Calculated properties

We ran DFT-HSE06 on $\mathrm{Pt_{Ca}}$[0] in CaPt$_{3}$P (calcium platinum phosphide) (#6) (periodic cell with 30 atoms) and found that its density of states within about 0.4 eV of the Fermi level is 0.304 states/eV per atom.

When ScRhCu2 (P4/mmm) is calculated with r2SCAN+SOC, the density of states within about 0.4 eV of the Fermi level is 0.204 states/eV per atom.